Calculated properties

PBEsol run on GaAl2PSb2 in P3m1 finished: bulk modulus B = 58 GPa
PBEsol+U run on AlVO4 (aluminum vanadate) in F-43m finished: bulk modulus B = 99 GPa
PET-OMAD-S (machine-learned potential) run on MgPb3Se6Sn2 in P3m1 finished: bulk modulus B = 51 GPa
PBEsol run on ordered Sn0.25Ge0.375Si0.375 in Cm finished: bulk modulus B = 67 GPa
PBEsol run on Ru10TaTi in Imm2 finished: bulk modulus B = 302 GPa
PET-MAD-S 1.6 (machine-learned potential) run on Al2Si2Zr in P-3m1 finished: bulk modulus B = 101 GPa
PET-OMAD-S (machine-learned potential) run on BaAuAl6 in P4/mmm finished: bulk modulus B = 66 GPa
MACE-MPA-0 (machine-learned potential) run on CaO6Sc2Zr in R-3 finished: bulk modulus B = 126 GPa
PBEsol run on Sr2HgO3 in R-3m finished: bulk modulus B = 74 GPa
PBEsol run on CdI6InRb in P312 finished: bulk modulus B = 11 GPa
r2SCAN run on InMgSc2 in Fm-3m finished: bulk modulus B = 65 GPa
PET-MAD-S 1.6 (machine-learned potential) run on Cs2K2BeAs2 in R-3m finished: bulk modulus B = 16 GPa
PET-OMAD-S (machine-learned potential) run on Li3SSe3Ta in Cm finished: bulk modulus B = 27 GPa
HSE06 run on HfPdPtZn in I-4m2 finished: bulk modulus B = 177 GPa
PET-OMat-S (machine-learned potential) run on Cu2HgSe4Ti in I-42m finished: bulk modulus B = 59 GPa
MACE-MPA-0 (machine-learned potential) run on Cu6PtZn in P4/mmm finished: bulk modulus B = 139 GPa